Calculated properties

compound & symmetry & theory & remark & formation energy referenced to the I4̄2d phases of ZnSiP₂ and ZnSiAs₂ [meV atom⁻¹] \\
\hline
Zn₂Si₂As₃P & #5 & r2SCAN50 & doubtful: it includes the strain energy of another functional's geometry & 3.519 \\